TASK gives sodium hexafluorogallate in R3 a calculated excess of the least direct gap over the band gap in TASK of 0.03 eV.
TASK gives cubic perovskite AgMgF3 in Pm-3m a calculated excess of the least direct gap over the band gap in TASK of 0.55 eV.
TASK gives MgSnCl6 in P312 a calculated excess of the least direct gap over the band gap in TASK of 0.07 eV.
TASK predicts that ZnAl2Rh2O7 in P-1 has a calculated excess of the least direct gap over the band gap in TASK of 0.02 eV.
TASK predicts that rock-salt sodium fluoride in Fm-3m has a calculated excess of the least direct gap over the band gap in TASK of 0.00 eV.
TASK gives HfNF in Pbcm a calculated excess of the least direct gap over the band gap in TASK of 0.30 eV.
TASK gives cesium magnesium chloride in P63/mmc a calculated excess of the least direct gap over the band gap in TASK of 0.00 eV.
TASK predicts that NaMgF3 in Cmcm has a calculated excess of the least direct gap over the band gap in TASK of 0.00 eV.
TASK gives TiFeOsSi in F-43m a calculated excess of the least direct gap over the band gap in TASK of 0.14 eV.
TASK gives vacancy-ordered double perovskite cesium hexachlorostannate a calculated excess of the least direct gap over the band gap in TASK of 0.00 eV.
TASK predicts that LuSBr in Pmmn has a calculated excess of the least direct gap over the band gap in TASK of 0.04 eV.
TASK predicts that LaSBr in P21/c has a calculated excess of the least direct gap over the band gap in TASK of 0.02 eV.